Computed values

Q: What does DFT-PBEsol give for Fe6CoPt [#123]?
A: The magnetization M is 2.26 Bohr magnetons per atom.

Task: estimate the DFT-PBEsol result for CrFeGe [#189].
Answer: magnetization M 0.92 Bohr magnetons per atom

Q: What does DFT-r2SCAN give for RhCo3 [Cmmm]?
A: The magnetization M is 1.67 Bohr magnetons per atom.

Q: What does DFT (LDA) give for FeCoNiAl [#99] (+3% shear strain between [100] and [001])?
A: The magnetization M is 1.13 Bohr magnetons per atom.

Task: estimate the rev-vdW-DF2 result for Ni2OSBr2 [#25].
Answer: magnetization M 0.07 Bohr magnetons per atom

Q: What does PW91 give for MnCo3PbGa3 [#146] (+2% biaxial strain in the (0001) plane, other dimensions held)?
A: The magnetization M is 0.63 Bohr magnetons per atom.

Q: What does DFT-r2SCAN give for L12 TiCo3 [Pm-3m] (remark: doubtful)?
A: The magnetization M is 0.70 Bohr magnetons per atom.

Task: estimate the DFT-PBEsol result for MnFe2Co2 [Imm2] (-3% uniaxial strain along [100], other dimensions held) (remark: doubtful).
Answer: magnetization M 0.32 Bohr magnetons per atom

Q: What does DFT-PBEsol give for CoNiCu [#107] (+2% biaxial strain in the (100) plane)?
A: The magnetization M is 0.73 Bohr magnetons per atom.

Task: estimate the r²SCAN+rVV10 result for Mn2FeNi9 [P4/mmm].
Answer: magnetization M 1.37 Bohr magnetons per atom

Task: estimate the DFT-PBE result for TbZn2Ga [#225].
Answer: magnetization M 1.65 Bohr magnetons per atom

Task: estimate the HSEsol result for CrMnTe2 [#51] (started as Pmma).
Answer: magnetization M 2.13 Bohr magnetons per atom